Computed values

formula & space group & system & method & remark & energy of formation [eV per atom] & experimental value \\
\hline
zinc-blende SiGe & F-43m & - & LDA & - & 0.02 & - \\
Ga2ScB3P6 & P3m1 & - & PBE & - & -0.20 & - \\
tetragonal Al4Ni3Pd & P4/mmm, no. 123 & - & optB88-vdW & - & -0.70 & - \\
orthorhombic ordered LiGa0.5Al0.5Ge & Ima2, no. 46 & - & PBE+D3 & doubtful: it includes the strain energy of another functional's geometry & -0.32 & - \\
tetragonal ordered Sr0.5Ca0.5TaO3 & I-42m, no. 121 & - & PBEsol & - & -2.95 & - \\
rhombohedral NbNa2SbO6 & R-3, no. 148 & ordered R-3 structure with 0% unlike-atom pairs & PBE & - & -2.10 & - \\
monoclinic Ga2Pt3Sb2 & C2/m, no. 12 & - & PET-OMat-S (machine-learned potential) & - & -0.48 & - \\
triclinic Li3Te4TaO12 & P1, no. 1 & - & PBEsol & doubtful: it includes the strain energy of another functional's geometry & -1.63 & - \\
Al2PAs & R3m & - & r2SCAN & - & -0.69 & - \\
orthorhombic BiLaN2Br2 & Pmm2, no. 25 & - & PBE+D3(BJ) & - & -0.52 & - \\
YSc6AlN8 & Pmm2 & - & revPBE & doubtful: it includes the strain energy of another functional's geometry & -1.58 & - \\
ScGa2AlO6 & Cm & - & PBEsol & - & -2.58 & - \\
monoclinic VTa2C3 & C2/m, no. 12 & C2/m site ordering & r2SCAN & - & -0.65 & - \\
monoclinic ordered Sn0.4Si0.6 & Cm, no. 8 & - & PBE & doubtful: it includes the strain energy of another functional's geometry & 0.14 & - \\
orthorhombic Nb2CN & Pmmm, no. 47 & Pmmm site ordering & PBEsol & - & -0.93 & - \\
LaYNb2O8 & C2 & - & WC & doubtful: it includes the strain energy of another functional's geometry & -3.20 & - \\
NaLi5As2 & P3m1 & - & AM05 & doubtful: it includes the strain energy of another functional's geometry & -0.60 & - \\
Ti3TlC & Pm-3m & - & PBE & - & -0.47 & - \\
monoclinic Pt3CoSi4 & Pm, no. 6 & - & PBE & - & -0.62 & - \\
hexagonal WZrN2 & P-6m2, no. 187 & - & SevenNet-0 (machine-learned potential) & - & -0.94 & - \\
tetragonal Nb2BiCsO7 & P4/mmm, no. 123 & - & r2SCAN & - & -2.47 & - \\
Al2Cu3 & R-3m & - & SevenNet-l3i5 (machine-learned potential) & - & -0.02 & Al2Cu3 (phase not stated): formation enthalpy = -26.2 kcal/mol, or -0.227 eV/atom (298 K) \\
tetragonal ordered HfSn0.5Si0.5O4 & I-4m2, no. 119 & - & r2SCAN & - & -3.04 & - \\
Mn3Ru3AsP2 & P-6 & - & PET-OMat-S (machine-learned potential) & - & -0.43 & - \\
trigonal ZnMgAsCl & P3m1, no. 156 & - & LAK & - & -0.74 & - \\
Ga5AlN6 & Cm & - & PET-OMat-S (machine-learned potential) & - & -0.67 & - \\
In2TeSe & Cm & Cm order with 48% unlike pairs & MACE-MPA-0+D3(BJ) (machine-learned potential) & - & -0.38 & - \\
TiWAl2Ru2 & Imm2 & - & PBE & - & -0.24 & - \\
Sc2SbAsSe3Te3 & - & nanosheet & PET-MAD-S 1.6 (machine-learned potential) & - & -0.81 & - \\
rhombohedral ordered In0.4Ga0.2Al0.4N & R3m, no. 160 & - & LDA & - & -0.84 & - \\
AlBP2 & P3m1 & - & PET-MAD-S 1.6 (machine-learned potential) & - & -0.28 & - \\
tetragonal CoScBC & P4mm, no. 99 & - & rVV10 & doubtful: it includes the strain energy of another functional's geometry & -0.27 & - \\